First-principles data

The etch step *OH + *OH → *O + H2O(g) (H2O forming from OH and a neighbouring OH; once the site has reacted with 2 HCl) on bare α-Al₂O₃(11̄02) slab (1.22 nm² supercell) was studied in r2SCAN+rVV10 (remark: the initial surface may have a lower form), where its ZPE correction to the activation barrier equals -0.12 eV and its ΔZPE (separated products minus reactants) equals -0.13 eV.
Within r2SCAN+rVV10, the reaction O-VO(OiPr)2* → O-VHO(OiPr)* + Me2C=O (β-hydride elimination; following O-H* + VO(OiPr)3 → O-VO(OiPr)2* + iPrOH; the grafted V is bonded to one O of the surface) on silanol-terminated SiO₂(101) in the α-cristobalite structure, αOH = 4.9 OH/nm² (single silanols only) (surface cell area 1.63 nm²) is found to have a zero-point energy correction to the activation energy of -0.16 eV and a ZPE contribution to the reaction energy, taken to the separated products of -0.22 eV.
The reaction InMe3 → InMe2* + Me* (dissociative adsorption) on bare Ta(110) (1.23 nm² cell) was studied in r2SCAN+rVV10, where its ZPE contribution to the surface reaction barrier Ea, referenced to the adsorbed reactant equals -0.02 eV, its zero-point correction to ETS, with the separated reactants as the zero of energy equals -0.07 eV, its ZPE shift of the initial-state adsorption energy (before reaction) equals -0.06 eV and its zero-point energy correction to the reaction energy from the separated reactants to the product equals -0.05 eV.
Within r2SCAN+rVV10, the etch step (*Ge)(*GeH)GeF2 + H2O(g) → (*GeH)GeF2(OH) + *GeH (H2O breaking the Ge-Ge back bond; once the site has reacted with 1 HF) on H/Ge(110) at a coverage of one H on every top-layer Ge atom (1.36 nm² supercell) (remark: the saddle covers only part of the step) is found to have a zero-point contribution to the activation barrier measured from the adsorbed reactant of 0.01 eV and a ZPE correction to ETS (referenced to the separated reactants) of 0.07 eV.
The reaction Sb(CH3)3(g) → Sb(CH3)2* + CH3* (dissociative adsorption; Sb(CH3)2 goes to the P atom and CH3 to the Ga atom) at two bonded surface atoms (bare Ga and bare P) on GaP(110) (clean surface) (1.25 nm² surface cell) was studied in r2SCAN+rVV10, where its zero-point vibrational energy (ZPVE) correction to the barrier from the adsorbed state equals -0.05 eV, its ΔZPE‡ relative to the separated reactants equals -0.02 eV, its ZPE(adsorbed pre-reaction complex) − ZPE(separated reactants) equals 0.03 eV and its zero-point correction to the reaction energy from the separated reactants to the product equals 0.01 eV.
Within r2SCAN+rVV10, the etch step (*Si)(*SiF)2SiF + H2O(g) → (*Si)(*SiF)2Si(OH) + HF(g) (H2O replacing F) on F/Si(110) at a coverage of one F on every top-layer Si atom (1.25 nm² supercell) is found to have a zero-point contribution to the activation barrier measured from the adsorbed reactant of -0.02 eV, a ZPE correction to ETS (referenced to the separated reactants) of 0.05 eV, a zero-point energy term in the adsorption energy of the pre-reaction complex of 0.07 eV and a ZPE contribution to the overall reaction energy (reactants and products both separated) of -0.02 eV.
Within r2SCAN+rVV10, the etch step (*N)SiF3 + HF(g) + HF(g) → *NH + HF(g) + SiF4(g) (HF breaking the last Si-N back bond, with a second HF as the proton's relay; once the site has reacted with 2 HF) on NH₂/NH-terminated a-Si₃N₄ (4.3 NH₂ nm⁻², 4.3 NH nm⁻²) (Si center with bond distances of 1.57, 1.58 and 1.59 Å to F and 1.68 Å to N before reaction, 1.68 Å bond cleaved, 1.16 nm² simulation cell) (remark: a proton is already shared or passed in the adsorbed state; one patch of a glass that a learned potential made; one site of one small amorphous model; the reference surface relaxed to a lower form; the saddle covers only a later part of the step; the surface is metastable, as it has a lower form) is found to have a zero-point contribution to the activation barrier measured from the adsorbed reactant of -0.02 eV.
Within r2SCAN+rVV10, the reaction N-H* + BCl3 → N-BCl2* + HCl (first ligand exchange) on AlN (101̄0) facet with one Al–NH₂ bond per top Al and one N–H bond per top N (0.93 nm² surface cell) is found to have a zero-point vibrational energy (ZPVE) correction to the barrier from the adsorbed state of -0.13 eV and a ZPE(adsorbed pre-reaction complex) − ZPE(separated reactants) of 0.10 eV.
The reaction O-H* + InCp → O-In* + CpH (first ligand exchange) on a-InGaZnO₄ slab with a surface OH concentration of 6.9 per nm² (1.16 nm² surface cell) was studied in r2SCAN+rVV10 (remark: one patch of a glass that a learned potential made), where its zero-point vibrational energy (ZPVE) correction to the barrier from the adsorbed state equals -0.15 eV, its ΔZPE‡ relative to the separated reactants equals -0.13 eV and its zero-point contribution to the reaction energy, with reactants and products each at infinite separation equals -0.02 eV.
Within r2SCAN+rVV10, the etch step CH2F2(g) → CH2 (on 2 O) + 2 F (each on 1 Ti), with the surface's Ti-O and Ti-O parted (CH2F2 breaking its C-F bond) on bare anatase TiO₂ (001) slab (surface unit cell of 1.28 nm²) (remark: the surface is metastable, as it has a lower form) is found to have a zero-point energy contribution to the activation energy from the adsorbed state of -0.03 eV, a ZPE(TS) − ZPE(separated reactants) of 0.02 eV, a zero-point energy change upon adsorption prior to reaction of 0.05 eV and a zero-point energy correction to the reaction energy, from separated reactants to product of 0.06 eV.
The ligand transfer F* + SiCl3(CH3) → Cl* + SiFCl2(CH3), which hands Cl to a top Al atom (originally bonded to 5 F) on 5-fold site of α-AlF₃(011̄2) (surface unit cell of 1.92 nm²) was studied in r2SCAN+rVV10, where its zero-point energy contribution to the activation energy from the adsorbed state equals 0.00 eV, its ZPE(TS) − ZPE(separated reactants) equals 0.02 eV and its zero-point energy change upon adsorption prior to reaction equals 0.02 eV.
The ligand transfer O* + WOF4 → O-WOF3* + F*, which hands F to a top Mg atom (originally bonded to 5 O) on clean MgO(100) slab (surface unit cell of 1.41 nm²) was studied in r2SCAN+rVV10 (remark: the saddle may be that of another motion), where its zero-point energy contribution to the activation energy from the adsorbed state equals -0.02 eV and its ZPE(TS) − ZPE(separated reactants) equals 0.02 eV.
The reaction CH2* → CH* + H* (decomposition of an adsorbed fragment; the group's H moves to a surface Ge atom that is bonded to its site) bridging neighbouring atoms of two dimers in one row (Si and Si) on Si₀.₅Ge₀.₅(001)-(2×1) at the Si in-plane lattice parameter (ε = −2.0%), otherwise clean (surface cell area 2.36 nm²) was studied in r2SCAN+rVV10 (remark: one random arrangement of the alloy; other bonds change too), where its zero-point energy correction to the activation energy equals -0.17 eV.
Within r2SCAN+rVV10, the etch step *GaF + F2(g) → *GaF-F + F (on 1 As), where F is shared with Ga (F2 splitting its F-F bond; once the site has reacted with 1 F2) on clean (110) facet of GaAs (1.35 nm² supercell) (remark: the molecule first splits at other atoms; the saddle covers only a later part of the step) is found to have a zero-point correction to the activation barrier (from the start of the path) of -0.01 eV and a ZPE correction to ETS (referenced to the separated reactants) of 0.03 eV.
The reaction Al(CH3)2* → AlCH3* + CH3* (decomposition of an adsorbed fragment; the group's CH3 moves to a surface In atom that is three or more bonds from its site, and its Al atom bonds to a surface N atom that is two bonds from its site) at two bonded surface atoms (In-H and N-Al(CH3)2) on otherwise bare InN(101̄0) (surface cell area 1.61 nm²) was studied in r2SCAN+rVV10, where its ZPE correction to the activation barrier, measured from an intermediate equals 0.01 eV.
Within r2SCAN+rVV10, the reaction Sb(CH3)3(g) → Sb(CH3)2* + CH3* (dissociative adsorption; Sb(CH3)2 goes to the As atom and CH3 to the Al atom) at two bonded surface atoms (bare Al and bare As) on AlAs(110) (clean surface) (1.36 nm² surface cell) is found to have a zero-point vibrational energy (ZPVE) correction to the barrier from the adsorbed state of -0.08 eV, a ΔZPE‡ relative to the separated reactants of -0.03 eV, a ZPE(adsorbed pre-reaction complex) − ZPE(separated reactants) of 0.05 eV and a zero-point correction to the reaction energy from the separated reactants to the product of 0.01 eV.
The ligand transfer F* + GeCl4 → Cl* + GeFCl3, which hands Cl to a top Sn atom (originally bonded to 6 F) on (001) SnF₄ surface (surface unit cell of 1.65 nm²) was studied in r2SCAN+rVV10, where its zero-point energy contribution to the activation energy from the adsorbed state equals 0.00 eV, its ZPE(TS) − ZPE(separated reactants) equals 0.02 eV, its zero-point energy change upon adsorption prior to reaction equals 0.02 eV and its zero-point contribution to the reaction energy with reactants and products both at infinite separation equals 0.00 eV.
Within r2SCAN+rVV10, the etch step *OH + *OH → *O + H2O(g) (H2O forming from OH and a neighbouring OH; once the site has reacted with 2 HF) on clean RuO₂(110) slab (surface unit cell of 1.18 nm²) (remark: r2SCAN+rVV10's magnetism here may be an artefact; the initial surface may have a lower form) is found to have a ZPE correction to the activation energy of -0.16 eV.
Within r2SCAN+rVV10, the ligand transfer F* + SiCl(CH3)3 → Cl* + SiF(CH3)3, which hands Cl to a top Zn atom (originally bonded to 5 F) on ZnF2(110) (1.65 nm² cell) is found to have a zero-point energy contribution to the activation energy from the adsorbed state of -0.02 eV, a ZPE(TS) − ZPE(separated reactants) of -0.02 eV, a zero-point energy change upon adsorption prior to reaction of 0 eV and a zero-point contribution to the reaction energy with reactants and products both at infinite separation of 0.01 eV.
The ligand transfer F* + SiBr4 → Br* + SiFBr3, which hands Br to a top Zr atom (originally bonded to 6 F) on ZrF₄ (β polymorph), (1̄11) surface (surface unit cell of 1.80 nm²) was studied in r2SCAN+rVV10, where its zero-point energy contribution to the activation energy from the adsorbed state equals 0.01 eV, its ZPE(TS) − ZPE(separated reactants) equals 0.02 eV, its zero-point energy change upon adsorption prior to reaction equals 0.01 eV and its zero-point contribution to the reaction energy with reactants and products both at infinite separation equals 0.02 eV.
Within r2SCAN+rVV10, the etch step (*C)3Si• + SF4(g) → (*C)3SiF + SF3(g) (the dangling bond taking F from SF4) on 4H-SiC(0001) with a single hydrogen atom chemisorbed on each first-layer Si atom (0.98 nm² supercell) (remark: on the hexagonally stacked one of this polytype's two terraces) is found to have a zero-point contribution to the activation barrier measured from the adsorbed reactant of -0.05 eV, a ZPE correction to ETS (referenced to the separated reactants) of -0.05 eV and a zero-point energy term in the adsorption energy of the pre-reaction complex of 0 eV.
The etch step *TiBr2 + *Br → TiBr3(g) (the Ti is an adatom, and takes Br from the terrace) on Ti(0001) with 3.4 Br per nm² on its terrace (1.19 nm² cell) was studied in r2SCAN+rVV10 (remark: r2SCAN+rVV10's magnetism here may be an artefact), where its ZPE correction to the activation energy equals -0.02 eV.
Within r2SCAN+rVV10, the ligand transfer O* + SiF4 → O-SiF3* + F*, which hands F to a top Zn atom (originally bonded to 3 O) on adsorbate-free wurtzite ZnO(101̄0) (surface unit cell of 1.34 nm²) (remark: the saddle covers only a later part of the step) is found to have a zero-point energy contribution to the activation energy from the adsorbed state of -0.02 eV and a ZPE(TS) − ZPE(separated reactants) of 0.00 eV.
The ligand transfer O* + SiF4 → O-SiF3* + F*, which hands F to a top Sn atom (originally bonded to 5 O) on bare rutile SnO2(110) (1.29 nm² cell) was studied in r2SCAN+rVV10 (remark: sensitive to the slab's thickness), where its zero-point energy contribution to the activation energy from the adsorbed state equals 0.00 eV, its ZPE(TS) − ZPE(separated reactants) equals 0.03 eV, its zero-point energy change upon adsorption prior to reaction equals 0.03 eV and its zero-point energy correction to the reaction energy, from separated reactants to product equals 0.03 eV.
The reaction Sb(CH3)3(g) → Sb(CH3)2* + CH3* (dissociative adsorption; Sb(CH3)2 goes to the Sb atom and CH3 to the Ga atom) at two bonded surface atoms (bare Ga and bare Sb) on clean (110) face of GaSb (surface cell area 1.58 nm²) was studied in r2SCAN+rVV10, where its ZPE contribution to the surface reaction barrier Ea, referenced to the adsorbed reactant equals -0.07 eV, its zero-point correction to ETS, with the separated reactants as the zero of energy equals -0.01 eV, its ZPE shift of the initial-state adsorption energy (before reaction) equals 0.06 eV and its zero-point energy correction to the reaction energy from the separated reactants to the product equals 0.02 eV.
Within r2SCAN+rVV10, the etch step *IrF5 + *F → IrF6(g) (the Ir is an adatom, and takes F from the terrace) on Ir(111) with 8.8 F per nm² on its terrace (1.02 nm² cell) (remark: a structure isn't fully relaxed; its electronic state is in doubt) is found to have a ZPE correction to the activation energy of 0.00 eV.
Within r2SCAN+rVV10, the etch step *InF + F2(g) → *InF-F + F (on 1 As), where F is shared with In (F2 splitting its F-F bond; once the site has reacted with 1 F2) on clean InAs(110) slab (surface unit cell of 1.57 nm²) (remark: the saddle covers only a later part of the step) is found to have a change in activation energy on including zero-point energy, with the barrier taken from the path's initial configuration of -0.01 eV and a ZPE(TS) − ZPE(separated reactants) of 0.02 eV.
Within r2SCAN+rVV10, the reaction H2O → OH* + H* (dissociative adsorption) on unpassivated Co(0001) surface (surface cell area 0.84 nm²) is found to have a ZPE contribution to the surface reaction barrier Ea, referenced to the adsorbed reactant of -0.21 eV, a zero-point correction to ETS, with the separated reactants as the zero of energy of -0.13 eV, a ZPE shift of the initial-state adsorption energy (before reaction) of 0.07 eV and a zero-point energy correction to the reaction energy from the separated reactants to the product of -0.04 eV.
The etch step Br2(g) → Br (on 1 S) + Br (on 2 Zn) (Br2 breaking its Br-Br bond) on bare ZnS(110) (zinc-blende phase) (surface unit cell of 1.22 nm²) was studied in r2SCAN+rVV10, where its zero-point energy contribution to the activation energy from the adsorbed state equals -0.01 eV, its ZPE(TS) − ZPE(separated reactants) equals 0.01 eV, its zero-point energy change upon adsorption prior to reaction equals 0.02 eV and its zero-point energy correction to the reaction energy, from separated reactants to product equals 0.01 eV.